First-principles data

Q: What does TASK give for an N dangling bond with three Ga back bonds close to the interface of Al₂SiO₅ on (0001) GaN (Al₂SiO₅/GaN interface 2, nitrogen-polar (0001̄) orientation of the GaN, 1.2 Å into the GaN) (remark: one site in one model; shallow levels aren't counted)?
A: The stable charge with the Fermi level at the VBM of GaN is 0.00 e and the stable charge with the Fermi level at the CBM of GaN is -1 e.

Q: What does HSE give for an O vacancy near the SiO₂/polar-GaN interfaces (N-face (0001̄) GaN/a-SiO₂ interface 2, site 4.1 Å into the SiO₂, bonded to 2 Si) (remark: one site in one model; shallow levels aren't counted)?
A: The stable charge with the Fermi level at the VBM of GaN is 2 e and the stable charge with the Fermi level at the CBM of GaN is 0.00 e.

Task: estimate the HSE result for an N vacancy in the interfacial region of pseudomorphic Al₀.₂₅Ga₀.₇₅N on GaN(0001) (d = 0.9 Å from interface 2 into GaN, (0001̄) N-face of GaN abutting Al₀.₂₅Ga₀.₇₅N, NN: 1 Al + 3 Ga) (remark: one site in one model; shallow levels aren't counted).
Answer: stable charge with the Fermi level at the VBM of GaN 3 e and stable charge with the Fermi level at the CBM of GaN 0.00 e

Q: What does HSE give for an N vacancy in the interfacial region of pseudomorphic Al₀.₅Ga₀.₅N on GaN(0001) (1.0 Å deep in Al₀.₅Ga₀.₅N, from interface 1 (Ga-polar (0001) GaN against Al₀.₅Ga₀.₅N), coordinated by 1 Al and 3 Ga) (remark: one site in one model; shallow levels aren't counted)?
A: The stable charge with the Fermi level at the VBM of GaN is 3 e and the stable charge with the Fermi level at the CBM of GaN is 0.00 e.